DFT results

ordered Mg0.25Zn0.75Se in P-43m, #215, antimony substituting for magnesium, alloy with an ordered atomic arrangement by HSE06 => distance from the Sb atom to its nearest neighbour, Se (charge 0) 2.73 Å, displacement of the Sb atom from the lattice site (charge 0) 0.76 Å, distance from the Sb atom to its nearest neighbour, Zn (charge -1) 2.61 Å, displacement of the Sb atom from the lattice site (charge -1) 0.75 Å